DFT results

## Ba2CoIr3As4 [C222]
BLYP results
remark: doubtful: it includes the strain energy of another functional's geometry
BaIr2As2–BaCo2As2 mixing energy (I4/mmm endmembers as reference): -8.391 meV per atom

## Ba2Co3IrAs4 [C222]
HSE06 results
remark: doubtful: the cell and its end members may not have kept one structure
BaIr2As2–BaCo2As2 mixing energy (I4/mmm endmembers as reference): -176.0 meV per atom

## BaCoIrAs2 [F222]
PBEsol+SOC results
remark: doubtful: it includes the strain energy of another functional's geometry
BaIr2As2–BaCo2As2 mixing energy (I4/mmm endmembers as reference): 10.96 meV per atom